[DFT (r2SCAN)] Ge interstitial in hydrogenated amorphous silicon carbonitride (a-SiCN:H, 39 at.% H), net charge +1, mean of per-cell minimum-energy sites (remark: this method missed its lab check; the glass is a bond-switching model): minimum interatomic distance to Ge = 1.79 angstrom
[DFT (r2SCAN)] additional germanium atom in the amorphous Si3N4 matrix, net charge 0, mean of per-cell minimum-energy sites (remark: this method missed its lab check; a learned potential made the glass; the guest binds to a flaw of the glass in some cells): minimum interatomic distance to Ge = 1.93 angstrom
[DFT (r2SCAN)] Si (elemental silicon) (space group Fd-3m, #227), Ge substituting for Si at the Lomer dislocation, Burgers vector 1/2⟨110⟩, line along ⟨110⟩, glide plane (001), core structure: 5/7 ring, one defect per 15.4 Å of line (remark: the crystal between the cell's cores is strongly sheared): nearest-neighbour distance of Ge in the bulk, charge state 0 = 2.39 angstrom, Löwdin charge of Ge in the bulk, charge state 0 = -0.08 e, relaxation volume in the bulk, charge state 0 = 2.2 Å^3
[DFT (r2SCAN)] InP (space group F-43m), Ge on P's site at the P core of the 30° Shockley partial, Burgers vector 1/6⟨112⟩, line along ⟨110⟩, glide plane (111), core structure: glide set, with its core atoms paired along the line, one defect per 16.7 Å of line: nearest-neighbour distance of Ge in the bulk, charge state -1 = 2.56 angstrom, Löwdin charge of Ge in the bulk, charge state -1 = -0.38 e